4H-SiC (space group #186), C–Cl complex (C_Si–Cl_C), 4H polytype, charge +2, spin 1/2, on the hexagonal site of Si and the quasi-cubic site of C, about Cs symmetry, nucleus: Si with 4 C at 1.87 to 1.92 Å, 2.8 Å from the atom with the most spin, mean of 2 alike by PBEsol on HSE06 geometries (remark: the isotropic part lacks core polarization) -> isotropic ²⁹Si hyperfine parameter A_iso -14.7 MHz, b(²⁹Si) (A∥ = a + 2b) -1.41 MHz